Sn2Si6Ge3C5 (Imm2) was studied in PBEsol (remark: doubtful: it includes the strain energy of another functional's geometry), where its ΔE_mix vs. Amm2 SnSi3Ge4 and Amm2 SnSi3C4 equals 405.6 meV per atom.